Calculations on a single Ti adatom on Cu(100) with r²SCAN+rVV10 (remark: this method missed its lab check on barriers) yield a hopping diffusion barrier in the easiest direction of 0.381 eV and a barrier for exchange with a surface atom of 0.888 eV.
With harmonic transition-state theory on r²SCAN+rVV10//rev-vdW-DF2, we obtain for the reaction Si2H6* + Cl* → SiH3SiH2* + HCl* on Mo/Si-terminated tetragonal MoSi2(110) (remark: the same calculation in rev-vdW-DF2 missed its lab check on barriers; an adsorbate has partly split) a log10 of the forward rate constant in s⁻¹ (200 °C, per site at unit coverages) of 0.5, a log10 of the forward rate constant in s⁻¹ (300 °C, per site at unit coverages) of 2.7, a log10 of the forward rate constant in s⁻¹ (400 °C, per site at unit coverages) of 4.2 and a log10 of the backward rate constant in s⁻¹ (300 °C, per site at unit coverages) of 9.4.
Calculations on 1T-SnS2 (monolayer, free-standing), defect: V_Sn with dielectric-dependent range-separated hybrid r²SCAN (remark: the same atoms are lower as another defect; such values missed their lab check) yield a transition level above valence band (+2/0) of 1.13 eV, a transition level below conduction band (+2/0) of 2.46 eV and a transition level relative to the vacuum level (+2/0) of -6.90 eV.
Calculations on cadmium replacing silicon (Cd_Si) in beta-Si3N4 (spin-polarized, total moment 1 μB at charge state +1 and 2 μB at charge state 0) with HSE06 (remark: the spin is unsure; a lower electronic state was found; one vibration describes it poorly; such barriers missed their lab check, and real ones can be far lower) yield a classical capture barrier from the configuration-coordinate curves (electron capture at charge +1) of 1.35 eV and a classical capture barrier from the configuration-coordinate curves (hole capture at charge 0) of 0.21 eV.
Calculations on F-containing a-Al2O3 with 3.6 HF/nm² adsorbed (rearranged structure) (1.11 nm² supercell) with r²SCAN+rVV10 (remark: a rebuilt layer, which a real surface needn't reach; one patch of a glass that a learned potential made) yield a mean Bader charge (added F bonded to 1 Al) of -0.88 e and a mean F-Al bond length (added F bonded to 1 Al) of 1.677 Å.
Calculations on an O atom (bonded to 4 Zn; 2.98 Å from the defect) at an O vacancy (charge 0; the missing O was bonded to 1 Ga and 3 Zn; nearest metals Zn at 1.5 Å, Ga at 1.7 Å, Zn at 2.0 Å, Zn at 3.1 Å and Zn at 3.2 Å) in a-GaZnO (Ga:Zn = 1:2) with HSE06 on r²SCAN geometries (remark: such values missed their lab check; a learned potential made the glass) yield a quadrupole coupling C_Q of ¹⁷O of 2.70 MHz.
With transition-state theory on optB88-vdW//r²SCAN+rVV10, we obtain for the reaction OH* + aniline → NHPh* + H2O on OH-terminated a-MoO3 (4.1 OH/nm²) as a model for molybdenum native oxide (surface cell area 1.46 nm², p = 10 Pa) (remark: r2SCAN+rVV10 missed its lab check on sticking probabilities; an upper limit; one patch of a glass that a learned potential made; with estimated vibrations) a log10 of the reaction probability per collision (250 °C) of -7.7.
Calculations on an Na atom dissolved interstitially in amorphous Y2Si2O7 (charge +1, Fermi level at the gap centre, ⟨lowest-energy site⟩ averaged over the simulation cells) with HSE06 on r²SCAN geometries (remark: not checked against measurements; a learned potential made the glass; the glass settled further in some cells) yield a solution energy (against a free Na atom) of -3.10 eV.
Calculations on Ru adatom on freestanding pristine 1H-WSe2 monolayer, biaxially stretched by 4% (as adsorbed, periodic sheet model with 81 atoms) with HSE06+rVV10 on r²SCAN+rVV10 geometries yield a highest filled level relative to the vacuum (on the atom's side) of -5.07 eV and a lowest empty level relative to the vacuum (on the atom's side) of -4.01 eV.
Calculations on [Ga(C2H4N4)(OH)(H2O)4]²⁺ in aqueous solution (octahedral, singlet, ligand bound by 1 ring N, protonated at ring N; ligand, in any protonation state: 3-amino-1,2,4-triazole) with B3LYP-D4/C-PCM with 12 explicit outer waters yield a mean bond length from Ga to the ligand's ring N of 2.030 Å, a mean bond length from Ga to hydroxide of 1.914 Å, a mean bond length from Ga to water of 2.045 Å, a number of hydrogen bonds donated to the outer waters of 8 and a number of hydrogen bonds accepted from the outer waters of 2.
With r2SCAN, we obtain for Sn-substituted wurtzite ZnO (cation-site fraction 4.17%) with compensating cation vacancies (cation-site fraction 4.17%) (unstressed, disorder represented by a single Zn44Sn2O48 quasirandom cell) (remark: not checked against measurements) an electromechanical coupling kt² of 15.6 %.
With LAK on r²SCAN geometries, we obtain for an O atom (bonded to 1 In and 2 Ga at 1.83 to 2.16 Å) (the higher in coupling of 2 such) in a-InGaZnO4 cooled at a rate of 3 × 10¹² K/s (pristine, quenched model 1) (remark: such values missed their lab check; a learned potential made the glass) a quadrupole coupling C_Q of ¹⁷O of 4.01 MHz.
Calculations on an In atom (bonded to 5 O at 2.06 to 2.25 Å) in non-crystalline In–Ga–Zn oxide with [In]:[Ga]:[Zn] = 2:1:1 (pristine, quenched model 2) with LAK on r²SCAN geometries (remark: such values missed their lab check, which had only other elements; a learned potential made the glass; the sign means little, as η is near 1) yield a quadrupole coupling C_Q of ¹¹⁵In of -286 MHz.
Calculations on the binding of NH3 to [La(H2O)9]³⁺ in water to give [La(NH3)(H2O)7]³⁺ and 2 H2O with r²SCAN-D4/SMD//B3LYP-D4 with no outer waters (remark: the same calculation in ωB97M-V/SMD missed its lab check; the method's mean absolute error on like measurements is 8.8 log units) yield a log10 of the binding constant at 25 °C of -0.7.
Calculations on the reaction MoO2(acac)* → MoO2* + acac* on Mo(110) (acac: acetylacetonate) with harmonic transition-state theory on r²SCAN+rVV10//rev-vdW-DF2 (remark: the same calculation in rev-vdW-DF2 missed its lab check on barriers; the barrier may be too low, as DFT didn't follow the whole path; an earlier saddle may be higher) yield a log10 of the forward rate constant in s⁻¹ (200 °C) of 3.6, a log10 of the forward rate constant in s⁻¹ (300 °C) of 5.5, a log10 of the forward rate constant in s⁻¹ (400 °C) of 6.8 and a log10 of the backward rate constant in s⁻¹ (300 °C, per site at unit coverages) of 1.9.
Calculations on the gas-phase reaction Hf(MeCp)2(CH3)2 + HOSiH2OSiH2OH → Hf(OSiH2OSiH2OH)(MeCp)2(CH3) + CH4 (second reactant: a molecular model of a pair of neighbouring silanols; surface modeled: silica) with transition-state theory with Eckart tunneling on PBE0-D3(BJ)//ωB97X-D3(BJ) (remark: not checked against measurements; a proton relay through the neighboring OH wasn't searched, and can be far lower; overstated, as the saddle lies below the reactants) yield a log10 of the rate constant in cm³ molecule⁻¹ s⁻¹ (100 °C, high-pressure limit) of -17.0, a log10 of the rate constant in cm³ molecule⁻¹ s⁻¹ (200 °C, high-pressure limit) of -17.2, a log10 of the rate constant in cm³ molecule⁻¹ s⁻¹ (300 °C, high-pressure limit) of -17.3 and a log10 of the rate constant in cm³ molecule⁻¹ s⁻¹ (400 °C, high-pressure limit) of -17.4.